ScGa2AlN4 (P-42m) / GW (G₀W₀@PBE) / theoretical lowest direct bandgap 4.011 eV